Computed values

Within PBEsol, a neutral missing Ge atom (V$_{\mathrm{Ge}}$) (site 12 of 13) in SnGe$_{13}$ in No. 160 (42 atoms per supercell) (remark: doubtful: it relaxed to a cell whose proportions differ from the given one's by over 8%) is found to have a calculated HOMO-LUMO gap of 0.000 eV.
Within SevenNet-0 (machine-learned potential), a neutral Te vacancy (4-fold site) in SrScCuTe3 in P21/m (24-atom cell, from the pure elements) is found to have a formation energy of 2.14 eV.
Within SCAN+rVV10, the (10$\bar{1}$0) facet of AlPt$_{2}$Ba$_{2}$ in No. 166 (6.3 Å slab) is found to have a density of states within about 0.2 eV of the Fermi energy of 0.638 states/eV per atom.
The (11$\bar{2}$0) facet of vanadium sesquioxide in No. 148 (9.5 Å slab) was studied in PBEsol, where its surface energy equals 1.18 J/m².